DFT results

Q: What does DFT-PBEsol give for AuAgSc2 (Fm-3m, #225)?
A: The average volume per atom is 19.1 Å³ per atom.

Q: What does PET-MAD-S 1.6 (machine-learned potential) give for CsKTeCl6 (F-43m, #216) (+1% uniaxial strain along [110])?
A: The ΔE vs. the undeformed cell is 0.153 meV/atom and the uniaxial stress (tension positive) is 0.169 GPa.